Simulation summary

According to r2SCAN, the point defect Pb_Hf in monoclinic HfO2 (net spin 1 μB at charge -1 and 0 μB at charge -2) (remark: one charge is never the lowest (negative U); such values missed their lab check) has an E(q = -1, Req of q = -2) − E(q = -1, Req of q = -1) of 0.91 eV, a S (q = -1, from the q = -2 geometry) of 17, a 1D effective phonon energy ħΩ, charge -1, -1/-2 CCD of 45 meV, an E(q = -2, Req of q = -1) − E(q = -2, Req of q = -2) of 0.96 eV, a S (q = -2, from the q = -1 geometry) of 19 and a 1D effective phonon energy ħΩ, charge -2, -1/-2 CCD of 44 meV.